self-trapped holes (a peroxide at charge +2) in amorphous In-Ga-Zn oxide (In:Ga:Zn = 3:2:1), on atoms within a few Å of an O site at the top of the valence band, originally bonded to In at 2.01 Å, In at 2.04 Å, In at 2.11 Å, Fermi level at the conduction band minimum, against the perfect film
functional: DD-PBE0
remark: a learned potential made the glass; not checked against measurements, and a related check on crystals missed; one site in one model
E_f (q = +2): 3.49 eV

CHC(O)CF(O)O adsorbed on the Cu(111) surface
functional: r2SCAN+rVV10//rev-vdW-DF2
remark: the same calculation in rev-vdW-DF2 missed its lab check
formation energy w.r.t. CH4(g) + H2O(g) + HF(g) + H2(g): 6.95 eV

C2 adsorbed on Si-terminated ZrSi2(021) (axes c < a < b)
functional: optB88-vdW//rev-vdW-DF2
remark: the same calculation in rev-vdW-DF2 missed its lab check
formation energy ΔEf with respect to gaseous CH4 and H2: 3.15 eV

Co(CH2CHCH2)(CO) adsorbate on the Co/Si-terminated CoSi(100) facet
functional: r2SCAN+rVV10//rev-vdW-DF2
remark: the same calculation in rev-vdW-DF2 missed its lab check; the slab's lower magnetic state isn't used
formation energy referenced to solid Co and gas-phase CH4, H2O and H2: 3.80 eV

Ti(CH3)Br3/γ-TiAl(110) (Al-terminated)
functional: rev-vdW-DF2
remark: this method missed its lab check
formation energy referenced to solid Ti and gas-phase HBr, CH4 and H2: -5.32 eV

SiBr2N(CH3)2 surface species on a Mo3Si(110) slab with silicon termination
functional: rev-vdW-DF2
remark: this method missed its lab check
formation energy against CH4(g), NH3(g), SiH4(g), HBr(g) and H2(g): -2.06 eV

H adatom on the Mo(321) surface with an initial H areal density of 10.8 nm⁻², 1.67 nm² surface supercell
functional: rev-vdW-DF2
remark: this method missed its lab check on clean surfaces
formation energy E_f with respect to gaseous H2: -0.40 eV

O at an interstitial site in amorphous Ga-Zn oxide (Ga:Zn = 5:1 at. ratio), peroxide configuration when the defect charge is 0, one O coordinated to Ga at 2.06 and 2.07 Å, the other to Ga at 1.93 and 2.06 Å, Fermi energy at the conduction band edge, relative to ½O2
functional: HSE06 (relaxed in HSE06)
remark: a learned potential made the glass; not checked against measurements, and a related check on crystals missed; one site in one model
E_f (q = 0): 0.72 eV
E_f (q = -1): -0.37 eV
E_f (q = -2): -2.63 eV

incorporated water (one molecule, as H2O or two hydroxyls) in amorphous In-Ga-Zn-O with [In]:[Ga]:[Zn] = 5:1:6, mean over sites beside voids, Fermi level at the conduction band minimum, against water vapour
functional: HSE06 (relaxed in HSE06)
remark: a learned potential made the glass; not checked against measurements, and a related check on crystals missed; without dispersion
formation energy (charge 0, as two hydroxyls): -0.87 eV
formation energy (charge 0, as a whole molecule): -0.36 eV

CH3CH2C(O)CCHCHC adsorbed on the Co(0001) surface
functional: optB88-vdW//rev-vdW-DF2
remark: the same calculation in rev-vdW-DF2 missed its lab check
formation energy E_f with respect to gaseous CH4, H2O and H2: 6.70 eV

CHCHCCCHC adsorbed on the Ir(211) surface
functional: rev-vdW-DF2
remark: this method missed its lab check
formation energy ΔEf with respect to gaseous CH4 and H2: 5.79 eV

cyclic CH(SiI2)CHCHCHCH adsorbed on Si-terminated TaSi2(10-12)
functional: rev-vdW-DF2
remark: this method missed its lab check; some starts fell apart, so it may be short-lived
formation energy w.r.t. HI(g) + SiH4(g) + CH4(g) + H2(g): 2.36 eV

SiCl3 on (010)-oriented NiSi with a mixed Ni/Si terminating layer (crystal axes chosen so that b < a < c)
functional: RPBE//rev-vdW-DF2
remark: the same calculation in rev-vdW-DF2 missed its lab check
formation energy E_f with respect to gaseous HCl, SiH4 and H2: -2.30 eV

amorphous InGaZnO4 containing an O_i defect, at a site where it rests at charge 0 as a peroxide ion, with O bonded to Ga at 1.91 Å, Ga at 2.08 Å, and O bonded to Zn at 2.00 Å, In at 2.17 Å, Fermi level at the conduction band minimum, against ½O2
functional: HSE06 (relaxed in HSE06)
remark: a learned potential made the glass; not checked against measurements, and a related check on crystals missed; one site in one model; includes a lasting rearrangement of the glass
E_f (q = -2): -1.04 eV

amorphous indium gallium zinc oxide (In:Ga:Zn = 2:2:1 in atomic ratio) with interstitial chlorine, where at net charge -1 it sits as a chloride ion forming a 2.30 Å Cl–Ga bond plus 2.64 Å and 2.80 Å Cl–In bonds, electron chemical potential at the CBM, referred to (1/2)Cl2
functional: DD-PBE0
remark: a learned potential made the glass; not checked against measurements; one site in one model
E_f (q = -1): -1.29 eV

F at an interstitial site in amorphous In-Ga oxide (In:Ga = 1:1 at. ratio), site occupied as fluoride at defect charge -1, F shared by two In cations 2.16 and 2.28 Å away, electron chemical potential at the CBM, ½F2 reference state
functional: HSE06
remark: a learned potential made the glass; not checked against measurements; one site in one model
E_f (q = -1): -3.24 eV

SiF adsorbate on the Co/Si-terminated CoSi2(110) facet
functional: optB88-vdW//rev-vdW-DF2
remark: the same calculation in rev-vdW-DF2 missed its lab check
formation energy E_f with respect to gaseous HF, SiH4 and H2: -1.84 eV

Ge vacancy near the interface of coherently strained Si0.75Ge0.25 on a Si(001) substrate, 0.7 Å into the Si0.75Ge0.25 from interface 1, at a site bonded to 4 Si, Fermi level at the VBM of Si0.75Ge0.25, against Ge
functional: r2SCAN
remark: one site in one model; the defect moves or rebonds away from this site; not checked against measurements
E_f (q = -1): 3.69 eV

amorphous In-Ga-O (In:Ga = 1:5) containing one interstitial O2 molecule, void-adjacent site where it sits as triplet O2 in charge state 0, neither O bonded to a metal, EF at the CBM, relative to O2 gas
functional: HSE06 (relaxed in HSE06)
remark: a learned potential made the glass; not checked against measurements, and a related check on crystals missed; without dispersion; one site in one model; includes a lasting rearrangement of the glass
E_f (q = -2): -0.93 eV

O at an interstitial site in amorphous In-Zn oxide (In:Zn = 1:2 at. ratio), at a site where it rests at charge 0 as a peroxide ion, with O bonded to Zn at 1.97 Å, In at 2.09 Å, and O bonded to Zn at 2.06 Å, Zn at 2.12 Å, Zn at 2.18 Å, Fermi level at the conduction band minimum, against ½O2
functional: HSE06
remark: a learned potential made the glass; not checked against measurements, and a related check on crystals missed; one site in one model
E_f (q = 0): 0.75 eV
E_f (q = -2): -0.10 eV

TiCpCl2 adsorbed on Si-terminated TiSi(210) (axes b < c < a)
functional: r2SCAN+rVV10//rev-vdW-DF2
remark: the same calculation in rev-vdW-DF2 missed its lab check
formation energy referenced to solid Ti and gas-phase CH4, HCl and H2: 0.46 eV

peroxide-type STH defect (q = +2) in a-InGaZnO (In/Ga/Zn = 1/4/1), on atoms within a few Å of an O site at the top of the valence band, originally bonded to Ga at 1.82 Å, Zn at 2.00 Å, In at 2.12 Å, Fermi level at the conduction band minimum, against the perfect film
functional: HISS
remark: a learned potential made the glass; not checked against measurements, and a related check on crystals missed; one site in one model
E_f (q = +2): 5.69 eV

SiH(CH3)2 adsorbed on Pt(111)
functional: rev-vdW-DF2
remark: this method missed its lab check; some starts fell apart, so it may be short-lived
formation energy E_f with respect to gaseous CH4, SiH4 and H2: -1.03 eV

amorphous indium gallium zinc oxide (In:Ga:Zn = 1:3:6 in atomic ratio) with interstitial chlorine, at a site where it relaxes in charge state -1 to a chloride ion with Cl–Zn bond lengths of 2.41, 2.41 and 2.48 Å, Fermi level at the CBM, relative to ½Cl2
functional: HSE06 (relaxed in HSE06)
remark: a learned potential made the glass; not checked against measurements; one site in one model; includes a lasting rearrangement of the glass
E_f (q = -1): -1.31 eV